{"formula": "GaAgBa₃", "sg": "#12", "xc": "r2SCAN", "nearest-neighbour spacing d(Ga–Ga) [angstrom]": 2.57, "nearest-neighbour spacing d(Ag–Ag) [angstrom]": 3.18, "Ba–Ag nearest-neighbor distance [angstrom]": 3.41, "Ba–Ga nearest-neighbor distance [angstrom]": 3.44}
{"formula": "NbRb₃Po₄", "sg": "#217", "xc": "r2SCAN+rVV10", "average atomic basin volume of rubidium from Bader analysis [Å3]": 31.2, "average atomic basin volume of niobium from Bader analysis [Å3]": 20.1, "average atomic basin volume of polonium from Bader analysis [Å3]": 59.0}